Calculated properties

When SnSi₇C₃Ge₅ (space group #160) is calculated with DFT (PBEsol), the mean density of states in a window of roughly ±0.4 eV centred on E_F is 0.135 states/eV per atom.
We ran DFT (PBEsol) on LaSH (space group #187) (at 6 GPa) and found that its average electron effective mass is 0.35 m₀.
We ran EAM (force field) on Ta₂WMoCo₈ (space group #156) and found that its V/N is 13 A^3/atom.
We ran optB86b-vdW on Pd₈In (space group #139) and found that its mean density of states in a window of roughly ±0.2 eV centred on E_F is 1.173 states/eV per atom.